monoclinic CmPN2 in #15 by DFT-r2SCAN -> hole mass (along b) 1.1 m_e, hole mass (at 4° from [10−1]) 1.2 m_e, hole mass (at 6° from [101]) 4.9 m_e
triclinic PSe4Tb in #2 by r2SCAN+rVV10 -> hole mass (at 4° from the normal to the ac plane) 0.91 m_e, hole mass (at 12° from c) 1.8 m_e, hole mass (at 12° from the normal to the bc plane) 4.8 m_e
triclinic GaO2PS2 in #1 by DFT-r2SCAN -> hole mass (at 4° from [101]) 0.79 m_e, hole mass (at 13° from the normal to the ac plane) 1.8 m_e, hole mass (at 13° from [10−1]) 2.9 m_e
Sr2H2Po in I4/mmm by DFT-r2SCAN -> hole mass (in the ab plane) 0.38 m_e, hole mass (along c) 29 m_e
monoclinic Ba2Cr2CuF14Mg in #15 by r2SCAN+U -> hole mass (along b) 46 m_e, hole mass (along a) 49 m_e
trigonal Bi2Ge2Se5 in #164 by r2SCAN+rVV10 -> hole mass (in the ab plane) 0.30 m_e, hole mass (along c) 0.33 m_e
tetragonal SeZn in #136 by DFT-r2SCAN -> hole mass (in the ab plane) 1.1 m_e, hole mass (along c) 1.2 m_e [measured: SeZn (phase not stated): hole mass = 0.6 m_e (300 K, zincblende and wurtzite not distinguished); SeZn (zincblende, F-43m): hole mass = 0.6 m_e (300 K)]
tetragonal GaInLi2S4 in #82 by DFT-r2SCAN -> hole mass (in the ab plane) 1.2 m_e, hole mass (along c) 1.1 m_e
orthorhombic GeO16Sn7 in #71 by DFT-r2SCAN -> hole mass (along a) 1.4 m_e, hole mass (along b) 1.5 m_e, hole mass (along c) 2.1 m_e
K3TmSc2O6 in C2/m by DFT-r2SCAN -> hole mass (along a) 1.3 m_e, hole mass (along b) 1.3 m_e, hole mass (normal to the ab plane) 8.1 m_e
trigonal O7Si2Sn2Tl2 in #164 by DFT-r2SCAN -> hole mass (in the ab plane) 3.2 m_e, hole mass (along c) 1.3 m_e
CuMgV2O7 in P2/c by DFT-r2SCAN -> hole mass (along [101]) 23 m_e
rhombohedral Ag2Cl6IrRb in #148 by r2SCAN+rVV10 -> hole mass (in the ab plane) 2.4 m_e, hole mass (along c) 29 m_e
trigonal Cl6HgLiU in #149 by r2SCAN+rVV10 -> hole mass (in the ab plane) 10 m_e, hole mass (along c) 9.9 m_e
orthorhombic BiInSn2Te5 in #36 by r2SCAN+rVV10 -> hole mass (along c) 0.75 m_e, hole mass (along a) 0.80 m_e, hole mass (along b) 2.3 m_e
CsNaMoBr6 in P312 by r2SCAN+U+rVV10 -> hole mass (in the ab plane) 4.3 m_e, hole mass (along c) 5.4 m_e